Relaxed structures from a DFT study of the etch step (*N)2SiF2 + HF(g) → (*N)SiF3 + *NH (HF breaking the Si-N back bond, with a neighbouring group of the surface as the proton's relay; once the site has reacted with 1 HF) on β-Si3N4(10-10) with 4.5 NH2 and 4.5 NH per nm²

They can include metastable forms, forms that only their symmetry keeps from distorting, and reference structures, such as a clean host or a free molecule. Many lattices were held, and may come from another functional. Learned potentials proposed many of the starting structures, and made any amorphous part.

A slab (3 F, 30 H, 53 N and 36 Si atoms), relaxed in r2SCAN+rVV10 with the first 48 atoms held:
122
Lattice="11.5584 0 0 -1.5723 11.451 0 0 0 25" pbc="T T F"
H 10.96 0.42 6
H 8.77 2.33 6
H 6.58 4.23 6
H 4.39 6.14 6
H 2.2 8.05 6
H 0.01 9.96 6
H 4.84 0.96 7.16
H 2.65 2.87 7.16
H 0.46 4.78 7.16
H 9.83 6.69 7.16
H 7.64 8.6 7.16
H 5.45 10.5 7.16
Si 10.87 0.32 7.48
Si 8.68 2.23 7.48
Si 6.49 4.13 7.48
Si 4.31 6.04 7.48
Si 2.12 7.95 7.48
Si -0.07 9.86 7.48
N 5.23 0.48 7.96
N 9.25 0.66 7.98
N 3.04 2.39 7.96
N 7.06 2.57 7.98
N 0.86 4.29 7.96
N 4.87 4.48 7.98
N 10.23 6.2 7.96
N 2.68 6.39 7.98
N 8.04 8.11 7.96
N 0.49 8.3 7.98
N 5.85 10.02 7.96
N 9.86 10.21 7.98
N 0.35 1.51 8.18
N 9.72 3.42 8.18
N 7.54 5.33 8.18
N 5.35 7.24 8.18
N 3.16 9.15 8.18
N 0.97 11.05 8.18
Si 2 1.19 8.63
Si -0.19 3.1 8.63
Si 9.18 5 8.63
Si 6.99 6.91 8.63
Si 4.8 8.82 8.63
Si 2.61 10.73 8.63
Si 6.14 1.52 9
Si 3.95 3.42 9
Si 1.76 5.33 9
Si -0.43 7.24 9
Si 8.94 9.15 9
Si 6.75 11.06 9
N 7.258 0.604 9.943
N 5.069 2.509 9.947
N 2.877 4.413 9.948
N 0.688 6.314 9.93
N 10.041 8.231 9.938
N 7.87 10.144 9.949
N 2.108 1.258 10.362
N -0.068 3.186 10.363
N 9.299 5.096 10.366
N 7.099 7.001 10.368
N 4.909 8.905 10.367
N 2.736 10.825 10.362
Si 3.28 0.412 11.311
Si 1.068 2.284 11.32
Si 10.431 4.189 11.319
Si 8.234 6.094 11.322
Si 6.051 8.01 11.334
Si 3.903 9.947 11.313
Si 0.819 6.449 11.649
H 0.838 8.713 11.568
Si 7.415 0.78 11.662
Si 5.223 2.686 11.67
Si 3.021 4.571 11.673
Si 10.168 8.369 11.658
Si 8.026 10.307 11.67
N 0.252 8.025 12.04
N 9.053 0.439 12.132
N 6.867 2.362 12.116
N 4.663 4.265 12.139
N 2.468 6.172 12.111
N 9.684 9.972 12.136
N 4.179 1.488 12.279
N 1.969 3.369 12.299
N -0.22 5.267 12.315
N 9.15 7.167 12.301
N 6.99 9.091 12.278
N 4.809 11.027 12.268
N 0.191 1.241 12.396
N 9.559 3.166 12.411
N 7.356 5.083 12.423
N 5.15 7.009 12.44
N 3.039 8.979 12.504
N 0.879 10.851 12.489
Si 10.119 1.584 12.863
Si 7.923 3.5 12.874
Si 5.718 5.419 12.887
Si 3.496 7.336 12.877
Si -0.797 11.126 12.856
H 0.149 4.803 13.136
H 2.13 3.03 13.246
H 9.382 6.811 13.218
H 4 1.454 13.276
H 7.031 8.895 13.268
H 4.724 10.929 13.27
Si 1.923 9.875 13.45
F 2.755 10.811 14.447
F 1.116 8.995 14.507
N 10.068 1.315 14.572
N 7.84 3.201 14.573
N 5.638 5.143 14.589
N 3.313 7.044 14.568
N -0.805 11.101 14.61
H 1.615 0.91 14.884
H 9.142 1.502 14.95
F 2.121 1.78 14.937
H 2.361 6.925 14.89
H 6.921 3.414 14.954
H 4.724 5.371 14.971
H -0.438 10.262 15.043
H 9.819 11.31 14.97
H 10.735 1.883 15.088
H 8.533 3.695 15.124
H 6.336 5.647 15.126
H 3.796 7.664 15.207

A slab (3 F, 30 H, 53 N and 36 Si atoms), relaxed in r2SCAN+rVV10 with the first 48 atoms held:
122
Lattice="11.5584 0 0 -1.5723 11.451 0 0 0 25" pbc="T T F"
H 10.96 0.42 6
H 8.77 2.33 6
H 6.58 4.23 6
H 4.39 6.14 6
H 2.2 8.05 6
H 0.01 9.96 6
H 4.84 0.96 7.16
H 2.65 2.87 7.16
H 0.46 4.78 7.16
H 9.83 6.69 7.16
H 7.64 8.6 7.16
H 5.45 10.5 7.16
Si 10.87 0.32 7.48
Si 8.68 2.23 7.48
Si 6.49 4.13 7.48
Si 4.31 6.04 7.48
Si 2.12 7.95 7.48
Si -0.07 9.86 7.48
N 5.23 0.48 7.96
N 9.25 0.66 7.98
N 3.04 2.39 7.96
N 7.06 2.57 7.98
N 0.86 4.29 7.96
N 4.87 4.48 7.98
N 10.23 6.2 7.96
N 2.68 6.39 7.98
N 8.04 8.11 7.96
N 0.49 8.3 7.98
N 5.85 10.02 7.96
N 9.86 10.21 7.98
N 0.35 1.51 8.18
N 9.72 3.42 8.18
N 7.54 5.33 8.18
N 5.35 7.24 8.18
N 3.16 9.15 8.18
N 0.97 11.05 8.18
Si 2 1.19 8.63
Si -0.19 3.1 8.63
Si 9.18 5 8.63
Si 6.99 6.91 8.63
Si 4.8 8.82 8.63
Si 2.61 10.73 8.63
Si 6.14 1.52 9
Si 3.95 3.42 9
Si 1.76 5.33 9
Si -0.43 7.24 9
Si 8.94 9.15 9
Si 6.75 11.06 9
N 7.259 0.604 9.943
N 5.07 2.51 9.946
N 2.877 4.413 9.948
N 0.688 6.314 9.929
N 10.041 8.23 9.938
N 7.871 10.144 9.95
N 2.108 1.259 10.362
N -0.069 3.185 10.363
N 9.3 5.098 10.366
N 7.097 7.001 10.368
N 4.907 8.906 10.366
N 2.735 10.826 10.362
Si 3.282 0.415 11.311
Si 1.069 2.286 11.32
Si 10.433 4.191 11.32
Si 8.235 6.097 11.322
Si 6.051 8.012 11.334
Si 3.903 9.949 11.314
Si 0.821 6.451 11.648
H 0.846 8.715 11.564
Si 7.417 0.783 11.661
Si 5.224 2.689 11.669
Si 3.022 4.574 11.672
Si 10.173 8.372 11.658
Si 8.027 10.309 11.67
N 0.257 8.029 12.036
N 9.055 0.441 12.132
N 6.87 2.366 12.114
N 4.666 4.268 12.136
N 2.471 6.175 12.109
N 9.687 9.975 12.137
N 4.182 1.49 12.279
N 1.973 3.37 12.298
N -0.215 5.267 12.311
N 9.154 7.171 12.293
N 6.989 9.095 12.276
N 4.81 11.031 12.268
N 0.193 1.244 12.398
N 9.561 3.168 12.413
N 7.359 5.089 12.427
N 5.151 7.014 12.443
N 3.041 8.982 12.505
N 0.882 10.854 12.492
Si 10.121 1.586 12.863
Si 7.924 3.503 12.876
Si 5.719 5.422 12.887
Si 3.497 7.339 12.878
Si -0.795 11.129 12.858
H 2.122 3.039 13.25
H 0.131 4.82 13.151
H 3.99 1.469 13.274
H 9.29 6.885 13.253
H 6.964 8.95 13.276
H 4.694 10.961 13.27
Si 1.924 9.876 13.45
F 2.757 10.81 14.449
F 1.118 8.994 14.507
N 10.072 1.315 14.572
N 7.841 3.202 14.574
N 5.635 5.139 14.588
N 3.314 7.045 14.569
N -0.799 11.103 14.613
H 1.609 0.918 14.886
F 2.103 1.795 14.941
H 2.363 6.928 14.894
H 9.149 1.505 14.956
H 6.921 3.414 14.954
H 4.719 5.359 14.969
H -0.424 10.267 15.045
H 9.828 11.306 14.978
H 10.744 1.881 15.085
H 8.532 3.7 15.124
H 6.328 5.645 15.129
H 3.802 7.66 15.209

A slab (3 F, 30 H, 53 N and 36 Si atoms), relaxed in r2SCAN+rVV10 with the first 48 atoms held:
122
Lattice="11.5584 0 0 -1.5723 11.451 0 0 0 25" pbc="T T F"
H 10.96 0.42 6
H 8.77 2.33 6
H 6.58 4.23 6
H 4.39 6.14 6
H 2.2 8.05 6
H 0.01 9.96 6
H 4.84 0.96 7.16
H 2.65 2.87 7.16
H 0.46 4.78 7.16
H 9.83 6.69 7.16
H 7.64 8.6 7.16
H 5.45 10.5 7.16
Si 10.87 0.32 7.48
Si 8.68 2.23 7.48
Si 6.49 4.13 7.48
Si 4.31 6.04 7.48
Si 2.12 7.95 7.48
Si -0.07 9.86 7.48
N 5.23 0.48 7.96
N 9.25 0.66 7.98
N 3.04 2.39 7.96
N 7.06 2.57 7.98
N 0.86 4.29 7.96
N 4.87 4.48 7.98
N 10.23 6.2 7.96
N 2.68 6.39 7.98
N 8.04 8.11 7.96
N 0.49 8.3 7.98
N 5.85 10.02 7.96
N 9.86 10.21 7.98
N 0.35 1.51 8.18
N 9.72 3.42 8.18
N 7.54 5.33 8.18
N 5.35 7.24 8.18
N 3.16 9.15 8.18
N 0.97 11.05 8.18
Si 2 1.19 8.63
Si -0.19 3.1 8.63
Si 9.18 5 8.63
Si 6.99 6.91 8.63
Si 4.8 8.82 8.63
Si 2.61 10.73 8.63
Si 6.14 1.52 9
Si 3.95 3.42 9
Si 1.76 5.33 9
Si -0.43 7.24 9
Si 8.94 9.15 9
Si 6.75 11.06 9
N 7.257 0.606 9.942
N 5.074 2.519 9.933
N 2.872 4.407 9.943
N 0.69 6.325 9.943
N 10.049 8.23 9.937
N 7.857 10.142 9.942
N 2.116 1.239 10.379
N -0.059 3.188 10.361
N 9.301 5.088 10.366
N 7.104 6.991 10.367
N 4.919 8.893 10.357
N 2.706 10.796 10.379
Si 1.07 2.279 11.313
Si 10.434 4.183 11.316
Si 8.231 6.083 11.321
Si 6.035 7.981 11.331
Si 3.893 9.92 11.313
Si 3.288 0.393 11.367
Si 5.234 2.687 11.647
Si 7.397 0.769 11.661
Si 3.022 4.558 11.663
Si 0.828 6.463 11.67
Si 10.179 8.347 11.657
Si 7.98 10.285 11.656
N 6.869 2.357 12.108
N 4.664 4.25 12.119
N 2.472 6.14 12.116
H 0.907 8.755 12.094
N 9.643 9.953 12.071
N 9.028 0.418 12.155
N 0.224 8 12.168
N 4.217 1.492 12.281
N 1.978 3.347 12.31
N -0.214 5.253 12.309
N 9.146 7.154 12.313
N 6.967 9.066 12.286
N 4.793 11.021 12.261
N 0.137 1.262 12.376
N 9.552 3.163 12.408
N 7.363 5.062 12.421
N 5.173 6.951 12.432
N 3.149 8.887 12.461
N 0.816 11.025 12.644
Si -0.891 11.136 12.726
Si 10.081 1.585 12.864
Si 7.919 3.487 12.872
Si 5.727 5.381 12.881
Si 3.528 7.282 12.874
H 0.161 4.789 13.128
H 9.55 6.678 13.11
H 4.5 1.137 13.186
H 2.328 2.905 13.154
H 7.169 8.737 13.221
H 4.879 10.773 13.236
H 2.859 9.397 13.288
F 2.775 11.057 14.349
Si 1.124 10.979 14.386
N -0.813 10.833 14.493
N 10.119 1.32 14.582
N 7.837 3.166 14.566
N 5.626 5.1 14.583
N 3.302 7.044 14.572
H -1.122 9.9 14.75
H 6.913 3.36 14.946
H 2.329 6.992 14.853
H 0.198 0.052 15.021
H 9.194 1.394 14.997
H 4.712 5.353 14.953
H 10.703 2.005 15.056
H 8.518 3.665 15.128
H 6.325 5.599 15.124
F 2.585 0.912 15.211
H 3.766 7.705 15.185
F 1.195 9.557 15.16

A slab (3 F, 30 H, 53 N and 36 Si atoms), relaxed in r2SCAN+rVV10 with the first 48 atoms held:
122
Lattice="11.5584 0 0 -1.5723 11.451 0 0 0 25" pbc="T T F"
H 10.96 0.42 6
H 8.77 2.33 6
H 6.58 4.23 6
H 4.39 6.14 6
H 2.2 8.05 6
H 0.01 9.96 6
H 4.84 0.96 7.16
H 2.65 2.87 7.16
H 0.46 4.78 7.16
H 9.83 6.69 7.16
H 7.64 8.6 7.16
H 5.45 10.5 7.16
Si 10.87 0.32 7.48
Si 8.68 2.23 7.48
Si 6.49 4.13 7.48
Si 4.31 6.04 7.48
Si 2.12 7.95 7.48
Si -0.07 9.86 7.48
N 5.23 0.48 7.96
N 9.25 0.66 7.98
N 3.04 2.39 7.96
N 7.06 2.57 7.98
N 0.86 4.29 7.96
N 4.87 4.48 7.98
N 10.23 6.2 7.96
N 2.68 6.39 7.98
N 8.04 8.11 7.96
N 0.49 8.3 7.98
N 5.85 10.02 7.96
N 9.86 10.21 7.98
N 0.35 1.51 8.18
N 9.72 3.42 8.18
N 7.54 5.33 8.18
N 5.35 7.24 8.18
N 3.16 9.15 8.18
N 0.97 11.05 8.18
Si 2 1.19 8.63
Si -0.19 3.1 8.63
Si 9.18 5 8.63
Si 6.99 6.91 8.63
Si 4.8 8.82 8.63
Si 2.61 10.73 8.63
Si 6.14 1.52 9
Si 3.95 3.42 9
Si 1.76 5.33 9
Si -0.43 7.24 9
Si 8.94 9.15 9
Si 6.75 11.06 9
N 7.261 0.617 9.934
N 5.069 2.513 9.941
N 2.877 4.414 9.939
N 0.688 6.32 9.943
N 7.854 10.135 9.948
N 10.05 8.235 9.95
N 2.121 1.275 10.353
N -0.068 3.17 10.364
N 9.303 5.079 10.362
N 7.118 6.994 10.357
N 4.888 8.88 10.377
N 2.742 10.788 10.377
Si 3.263 0.387 11.301
Si 1.046 2.246 11.326
Si 10.426 4.162 11.318
Si 8.237 6.075 11.313
Si 6.056 7.987 11.31
Si 3.899 9.937 11.365
Si 7.417 0.782 11.647
Si 5.216 2.644 11.662
Si 3.004 4.529 11.653
Si 0.798 6.456 11.667
Si 10.163 8.36 11.684
Si 7.986 10.286 11.672
N 9.036 0.428 12.125
N 6.856 2.351 12.129
N 4.636 4.209 12.14
N 2.462 6.135 12.1
H 0.853 8.778 12.068
N 0.216 7.988 12.174
N 9.615 9.944 12.154
N 4.193 1.441 12.284
N 1.964 3.334 12.303
N -0.221 5.24 12.297
N 9.125 7.15 12.309
N 6.943 9.072 12.299
N 4.832 11.031 12.278
N 0.155 1.227 12.413
N 9.547 3.146 12.41
N 7.353 5.047 12.394
N 5.188 6.908 12.363
N 0.753 10.908 12.388
Si 3.561 7.264 12.738
N 3.227 8.939 12.653
Si 5.723 5.348 12.844
Si 10.096 1.57 12.888
Si 7.924 3.487 12.883
Si -0.865 11.093 12.868
H 2.317 2.886 13.141
H 4.482 1.01 13.155
H 0.043 4.849 13.192
H 9.434 6.737 13.18
H 7.225 8.678 13.188
H 1.303 10.589 13.176
H 5.154 10.656 13.161
F 2.862 10.885 14.346
Si 3.151 9.259 14.387
N 3.407 7.309 14.523
N 10.059 1.382 14.603
N 7.895 3.337 14.596
N 5.55 5.206 14.565
N -0.877 10.826 14.576
H 4.963 4.445 14.883
H 2.599 6.839 14.916
H 10.181 10.013 14.905
H 10.874 0.878 14.954
H 9.229 0.952 14.992
H 7.117 2.872 15.042
H 8.769 3.027 15.009
H 4.248 6.944 14.978
H 6.428 5.159 15.072
H 0.006 10.889 15.067
F 1.771 9.024 15.199
F 4.545 9.453 15.175

A slab (3 F, 30 H, 53 N and 36 Si atoms), relaxed in r2SCAN+rVV10 with the first 48 atoms held:
122
Lattice="11.5584 0 0 -1.5723 11.451 0 0 0 25" pbc="T T F"
H 10.96 0.42 6
H 8.77 2.33 6
H 6.58 4.23 6
H 4.39 6.14 6
H 2.2 8.05 6
H 0.01 9.96 6
H 4.84 0.96 7.16
H 2.65 2.87 7.16
H 0.46 4.78 7.16
H 9.83 6.69 7.16
H 7.64 8.6 7.16
H 5.45 10.5 7.16
Si 10.87 0.32 7.48
Si 8.68 2.23 7.48
Si 6.49 4.13 7.48
Si 4.31 6.04 7.48
Si 2.12 7.95 7.48
Si -0.07 9.86 7.48
N 5.23 0.48 7.96
N 9.25 0.66 7.98
N 3.04 2.39 7.96
N 7.06 2.57 7.98
N 0.86 4.29 7.96
N 4.87 4.48 7.98
N 10.23 6.2 7.96
N 2.68 6.39 7.98
N 8.04 8.11 7.96
N 0.49 8.3 7.98
N 5.85 10.02 7.96
N 9.86 10.21 7.98
N 0.35 1.51 8.18
N 9.72 3.42 8.18
N 7.54 5.33 8.18
N 5.35 7.24 8.18
N 3.16 9.15 8.18
N 0.97 11.05 8.18
Si 2 1.19 8.63
Si -0.19 3.1 8.63
Si 9.18 5 8.63
Si 6.99 6.91 8.63
Si 4.8 8.82 8.63
Si 2.61 10.73 8.63
Si 6.14 1.52 9
Si 3.95 3.42 9
Si 1.76 5.33 9
Si -0.43 7.24 9
Si 8.94 9.15 9
Si 6.75 11.06 9
N 7.265 0.617 9.938
N 5.07 2.515 9.941
N 2.879 4.415 9.939
N 0.687 6.32 9.941
N 10.048 8.229 9.945
N 7.852 10.133 9.947
N 2.121 1.278 10.354
N -0.073 3.178 10.366
N 9.293 5.08 10.365
N 7.112 6.998 10.358
N 4.885 8.887 10.376
N 2.735 10.793 10.378
Si 3.26 0.39 11.308
Si 1.045 2.255 11.322
Si 10.42 4.171 11.322
Si 8.23 6.083 11.316
Si 6.054 7.997 11.309
Si 3.898 9.947 11.365
Si 7.427 0.787 11.654
Si 5.228 2.646 11.662
Si 3.005 4.53 11.653
Si 0.801 6.461 11.663
Si 10.169 8.358 11.674
Si 7.995 10.283 11.669
N 9.048 0.42 12.142
N 6.873 2.362 12.117
N 4.637 4.21 12.146
N 2.464 6.138 12.088
H 0.857 8.789 12.081
N 9.632 9.944 12.12
N 0.222 7.993 12.172
N 4.193 1.449 12.288
N 1.968 3.333 12.312
N -0.214 5.244 12.294
N 9.132 7.152 12.304
N 6.947 9.077 12.293
N 4.829 11.043 12.276
N 0.143 1.239 12.397
N 9.542 3.166 12.428
N 7.337 5.068 12.405
N 5.179 6.929 12.371
N 0.747 10.926 12.412
N 3.216 8.952 12.647
Si 3.548 7.278 12.733
Si 5.706 5.367 12.843
Si 10.083 1.591 12.878
Si 7.912 3.515 12.906
Si -0.888 11.11 12.85
H 2.395 2.834 13.085
H 4.497 1.012 13.152
H 0.037 4.866 13.198
H 9.411 6.758 13.193
H 7.151 8.742 13.225
H 1.279 10.694 13.244
H 5.086 10.721 13.2
F 2.859 10.9 14.342
Si 3.105 9.268 14.38
N 3.33 7.322 14.512
N 9.918 1.46 14.595
N 7.862 3.423 14.621
N 5.476 5.25 14.561
N -1.044 10.843 14.553
H -0.985 9.866 14.818
H 10.243 0.558 14.939
H 4.989 4.437 14.911
H 2.502 6.851 14.86
H 8.371 2.606 14.961
H 6.943 3.433 15.04
H 4.144 6.942 14.997
H 10.447 2.17 15.095
H 6.274 5.454 15.15
F 1.698 9.057 15.154
F 4.484 9.43 15.201
H -0.412 11.362 15.154

A slab (3 F, 30 H, 53 N and 36 Si atoms), relaxed in r2SCAN+rVV10 with the first 48 atoms held:
122
Lattice="11.5584 0 0 -1.5723 11.451 0 0 0 25" pbc="T T F"
H 10.96 0.42 6
H 8.77 2.33 6
H 6.58 4.23 6
H 4.39 6.14 6
H 2.2 8.05 6
H 0.01 9.96 6
H 4.84 0.96 7.16
H 2.65 2.87 7.16
H 0.46 4.78 7.16
H 9.83 6.69 7.16
H 7.64 8.6 7.16
H 5.45 10.5 7.16
Si 10.87 0.32 7.48
Si 8.68 2.23 7.48
Si 6.49 4.13 7.48
Si 4.31 6.04 7.48
Si 2.12 7.95 7.48
Si -0.07 9.86 7.48
N 5.23 0.48 7.96
N 9.25 0.66 7.98
N 3.04 2.39 7.96
N 7.06 2.57 7.98
N 0.86 4.29 7.96
N 4.87 4.48 7.98
N 10.23 6.2 7.96
N 2.68 6.39 7.98
N 8.04 8.11 7.96
N 0.49 8.3 7.98
N 5.85 10.02 7.96
N 9.86 10.21 7.98
N 0.35 1.51 8.18
N 9.72 3.42 8.18
N 7.54 5.33 8.18
N 5.35 7.24 8.18
N 3.16 9.15 8.18
N 0.97 11.05 8.18
Si 2 1.19 8.63
Si -0.19 3.1 8.63
Si 9.18 5 8.63
Si 6.99 6.91 8.63
Si 4.8 8.82 8.63
Si 2.61 10.73 8.63
Si 6.14 1.52 9
Si 3.95 3.42 9
Si 1.76 5.33 9
Si -0.43 7.24 9
Si 8.94 9.15 9
Si 6.75 11.06 9
N 7.257 0.606 9.942
N 5.074 2.519 9.933
N 2.872 4.407 9.943
N 0.69 6.325 9.943
N 10.049 8.23 9.937
N 7.857 10.143 9.943
N 2.116 1.239 10.378
N -0.059 3.188 10.361
N 9.301 5.088 10.366
N 7.104 6.99 10.367
N 4.92 8.895 10.357
N 2.706 10.796 10.378
Si 1.069 2.278 11.313
Si 10.433 4.183 11.316
Si 8.23 6.083 11.321
Si 6.035 7.981 11.33
Si 3.892 9.919 11.313
Si 3.287 0.392 11.366
Si 5.234 2.686 11.647
Si 7.396 0.769 11.662
Si 3.021 4.557 11.664
Si 0.827 6.462 11.671
Si 10.179 8.347 11.657
Si 7.978 10.284 11.657
N 6.868 2.356 12.108
N 4.663 4.249 12.118
N 2.471 6.14 12.117
H 0.906 8.755 12.093
N 9.642 9.952 12.071
N 9.027 0.417 12.155
N 0.223 8 12.168
N 4.216 1.491 12.281
N 1.977 3.346 12.309
N -0.215 5.253 12.31
N 9.144 7.155 12.314
N 6.966 9.064 12.29
N 4.792 11.021 12.26
N 0.137 1.261 12.376
N 9.551 3.162 12.408
N 7.362 5.062 12.42
N 5.172 6.949 12.429
N 3.147 8.885 12.46
N 0.815 11.024 12.643
Si -0.892 11.135 12.726
Si 10.08 1.584 12.864
Si 7.919 3.487 12.872
Si 5.726 5.38 12.88
Si 3.528 7.281 12.873
H 0.16 4.789 13.128
H 9.552 6.676 13.109
H 4.501 1.135 13.185
H 2.326 2.906 13.155
H 7.199 8.709 13.207
H 4.88 10.77 13.235
H 2.858 9.395 13.287
F 2.774 11.054 14.348
Si 1.123 10.977 14.385
N -0.814 10.831 14.493
N 10.121 1.323 14.582
N 7.837 3.166 14.566
N 5.624 5.099 14.582
N 3.308 7.045 14.573
H -1.122 9.899 14.75
H 6.913 3.359 14.946
H 2.337 7.024 14.863
H 0.198 0.052 15.021
H 9.196 1.397 14.999
H 4.709 5.346 14.952
H 10.706 2.009 15.054
H 8.518 3.666 15.128
H 6.321 5.598 15.124
F 2.585 0.908 15.213
H 3.799 7.691 15.182
F 1.193 9.553 15.156

A slab (3 F, 30 H, 53 N and 36 Si atoms), relaxed in r2SCAN+rVV10 with the first 48 atoms held:
122
Lattice="11.5584 0 0 -1.5723 11.451 0 0 0 25" pbc="T T F"
H 10.96 0.42 6
H 8.77 2.33 6
H 6.58 4.23 6
H 4.39 6.14 6
H 2.2 8.05 6
H 0.01 9.96 6
H 4.84 0.96 7.16
H 2.65 2.87 7.16
H 0.46 4.78 7.16
H 9.83 6.69 7.16
H 7.64 8.6 7.16
H 5.45 10.5 7.16
Si 10.87 0.32 7.48
Si 8.68 2.23 7.48
Si 6.49 4.13 7.48
Si 4.31 6.04 7.48
Si 2.12 7.95 7.48
Si -0.07 9.86 7.48
N 5.23 0.48 7.96
N 9.25 0.66 7.98
N 3.04 2.39 7.96
N 7.06 2.57 7.98
N 0.86 4.29 7.96
N 4.87 4.48 7.98
N 10.23 6.2 7.96
N 2.68 6.39 7.98
N 8.04 8.11 7.96
N 0.49 8.3 7.98
N 5.85 10.02 7.96
N 9.86 10.21 7.98
N 0.35 1.51 8.18
N 9.72 3.42 8.18
N 7.54 5.33 8.18
N 5.35 7.24 8.18
N 3.16 9.15 8.18
N 0.97 11.05 8.18
Si 2 1.19 8.63
Si -0.19 3.1 8.63
Si 9.18 5 8.63
Si 6.99 6.91 8.63
Si 4.8 8.82 8.63
Si 2.61 10.73 8.63
Si 6.14 1.52 9
Si 3.95 3.42 9
Si 1.76 5.33 9
Si -0.43 7.24 9
Si 8.94 9.15 9
Si 6.75 11.06 9
N 7.261 0.617 9.933
N 5.068 2.513 9.94
N 2.878 4.414 9.939
N 0.688 6.32 9.943
N 7.854 10.136 9.948
N 10.05 8.235 9.95
N 2.119 1.276 10.353
N -0.069 3.171 10.365
N 9.302 5.079 10.363
N 7.118 6.994 10.357
N 4.889 8.881 10.377
N 2.742 10.789 10.377
Si 3.264 0.389 11.3
Si 1.046 2.248 11.328
Si 10.425 4.163 11.318
Si 8.236 6.076 11.313
Si 6.057 7.988 11.309
Si 3.899 9.938 11.365
Si 7.418 0.784 11.646
Si 5.217 2.646 11.661
Si 3.005 4.53 11.653
Si 0.798 6.456 11.668
Si 10.164 8.361 11.684
Si 7.987 10.288 11.672
N 9.036 0.429 12.125
N 6.857 2.353 12.126
N 4.637 4.211 12.139
N 2.463 6.136 12.099
H 0.854 8.779 12.067
N 0.217 7.989 12.175
N 9.616 9.945 12.154
N 4.193 1.443 12.284
N 1.966 3.335 12.305
N -0.221 5.24 12.297
N 9.126 7.151 12.309
N 6.942 9.074 12.299
N 4.831 11.033 12.277
N 0.155 1.231 12.416
N 9.547 3.149 12.414
N 7.353 5.049 12.399
N 5.188 6.91 12.365
N 0.753 10.91 12.386
Si 3.562 7.266 12.738
N 3.227 8.941 12.654
Si 5.723 5.351 12.847
Si 10.095 1.572 12.891
Si 7.923 3.487 12.884
Si -0.865 11.095 12.867
H 2.334 2.877 13.131
H 4.484 1.009 13.153
H 0.031 4.856 13.198
H 9.427 6.74 13.184
H 7.217 8.685 13.192
H 1.302 10.586 13.173
H 5.146 10.664 13.165
F 2.866 10.887 14.347
Si 3.154 9.261 14.388
N 3.409 7.311 14.523
N 10.054 1.381 14.607
N 7.882 3.326 14.596
N 5.546 5.21 14.568
N -0.882 10.828 14.575
H 4.948 4.457 14.883
H 2.601 6.842 14.917
H -1.353 9.993 14.894
H 10.863 0.865 14.953
H 9.22 0.954 14.989
H 7.107 2.843 15.027
H 8.756 3.027 15.017
H 4.251 6.944 14.975
H 6.423 5.146 15.076
H -0.004 10.918 15.072
F 1.775 9.026 15.203
F 4.549 9.456 15.174

A slab (3 F, 30 H, 53 N and 36 Si atoms), relaxed in r2SCAN+rVV10 with the first 48 atoms held:
122
Lattice="11.5584 0 0 -1.5723 11.451 0 0 0 25" pbc="T T F"
H 10.96 0.42 6
H 8.77 2.33 6
H 6.58 4.23 6
H 4.39 6.14 6
H 2.2 8.05 6
H 0.01 9.96 6
H 4.84 0.96 7.16
H 2.65 2.87 7.16
H 0.46 4.78 7.16
H 9.83 6.69 7.16
H 7.64 8.6 7.16
H 5.45 10.5 7.16
Si 10.87 0.32 7.48
Si 8.68 2.23 7.48
Si 6.49 4.13 7.48
Si 4.31 6.04 7.48
Si 2.12 7.95 7.48
Si -0.07 9.86 7.48
N 5.23 0.48 7.96
N 9.25 0.66 7.98
N 3.04 2.39 7.96
N 7.06 2.57 7.98
N 0.86 4.29 7.96
N 4.87 4.48 7.98
N 10.23 6.2 7.96
N 2.68 6.39 7.98
N 8.04 8.11 7.96
N 0.49 8.3 7.98
N 5.85 10.02 7.96
N 9.86 10.21 7.98
N 0.35 1.51 8.18
N 9.72 3.42 8.18
N 7.54 5.33 8.18
N 5.35 7.24 8.18
N 3.16 9.15 8.18
N 0.97 11.05 8.18
Si 2 1.19 8.63
Si -0.19 3.1 8.63
Si 9.18 5 8.63
Si 6.99 6.91 8.63
Si 4.8 8.82 8.63
Si 2.61 10.73 8.63
Si 6.14 1.52 9
Si 3.95 3.42 9
Si 1.76 5.33 9
Si -0.43 7.24 9
Si 8.94 9.15 9
Si 6.75 11.06 9
N 7.258 0.605 9.943
N 5.075 2.52 9.933
N 2.873 4.408 9.943
N 0.69 6.325 9.943
N 10.049 8.23 9.937
N 7.858 10.141 9.943
N 2.115 1.241 10.378
N -0.06 3.189 10.361
N 9.3 5.089 10.366
N 7.105 6.995 10.367
N 4.917 8.897 10.356
N 2.703 10.798 10.377
Si 1.071 2.284 11.313
Si 10.435 4.187 11.317
Si 8.234 6.088 11.321
Si 6.037 7.987 11.33
Si 3.893 9.924 11.313
Si 3.29 0.398 11.365
Si 5.238 2.693 11.645
Si 7.398 0.772 11.662
Si 3.025 4.562 11.663
Si 0.83 6.466 11.67
Si 10.184 8.352 11.656
Si 7.983 10.29 11.655
N 6.872 2.362 12.108
N 4.668 4.257 12.117
N 2.475 6.144 12.114
H 0.914 8.759 12.088
N 9.65 9.96 12.067
N 9.031 0.422 12.154
N 0.229 8.006 12.166
N 4.217 1.501 12.277
N 1.98 3.352 12.308
N -0.211 5.257 12.307
N 9.149 7.16 12.306
N 6.967 9.074 12.28
N 4.788 11.029 12.259
N 0.141 1.268 12.382
N 9.555 3.168 12.414
N 7.366 5.07 12.426
N 5.176 6.959 12.435
N 3.147 8.891 12.461
N 0.821 11.033 12.645
Si -0.887 11.141 12.725
Si 10.083 1.589 12.866
Si 7.922 3.493 12.874
Si 5.729 5.388 12.882
Si 3.529 7.287 12.873
H 0.142 4.808 13.143
H 9.5 6.72 13.147
H 4.471 1.171 13.199
H 2.315 2.921 13.163
H 7.056 8.833 13.257
H 2.845 9.396 13.286
H 4.786 10.849 13.253
Si 1.127 10.985 14.386
F 2.78 11.071 14.35
N -0.807 10.833 14.493
N 10.118 1.318 14.583
N 7.837 3.17 14.569
N 5.625 5.105 14.584
N 3.301 7.047 14.572
H -1.114 9.899 14.747
H 6.913 3.365 14.948
H 2.328 7 14.852
H 0.203 0.05 15.024
H 9.192 1.396 14.996
H 4.711 5.362 14.953
H 10.704 2 15.06
H 8.519 3.666 15.132
H 6.326 5.598 15.127
F 2.586 0.915 15.216
H 3.768 7.704 15.187
F 1.206 9.561 15.156
